Calculated properties

hexagonal CrH (P63/mmc)
functional: optB88-vdW
isotropic shear modulus: 151 GPa
isotropic Young's modulus: 377 GPa
isotropic Poisson's ratio: 0.247
elastic constant C11: 424 GPa
elastic constant C12: 171 GPa
elastic constant C13: 147 GPa

WCl4 (C2/m)
functional: revPBE
calculated band gap: 0.4 eV